r²SCAN run on Ag2Zn4Ga5 intermetallic [C2/m, no. 12] finished: plasma frequency = 5.92 eV, rms Fermi velocity = 9.08 ×10⁵ m/s, resistivity times mean free path = 13.8 ×10⁻¹⁶ Ω m², lowest plasma frequency = 4.51 eV, highest plasma frequency = 7.06 eV, resistivity times mean free path along best axis = 10.4 ×10⁻¹⁶ Ω m²